{"formula": "NbWMo2", "sg": "#123", "xc": "DFT-r2SCAN", "volume [Å³/atom]": 16.2}
{"formula": "Ga3AlPSb3", "sg": "#8", "xc": "PET-OMat-S (machine-learned potential)", "volume [Å³/atom]": 27.5}
{"formula": "V2CGe", "sg": "#160", "xc": "BLYP", "volume [Å³/atom]": 12.4}
{"formula": "Mg6CuAl", "sg": "#38", "xc": "PET-OMAD-S (machine-learned potential)", "volume [Å³/atom]": 19.4}
{"formula": "BaYCuS3", "sg": "#63", "xc": "DFT-HSE06", "volume [Å³/atom]": 23.2}
{"formula": "Si4GeSn3", "sg": "Cm", "xc": "vdW-DF2", "volume [Å³/atom]": 28.3}
{"formula": "VW", "sg": "#11", "xc": "PET-OMAD-S (machine-learned potential)", "volume [Å³/atom]": 14.4}
{"formula": "CsRbAu2Te2Se4", "sg": "C2", "case": "+1% uniaxial strain along [100]", "xc": "DFT-r2SCAN", "volume [Å³/atom]": 34.4}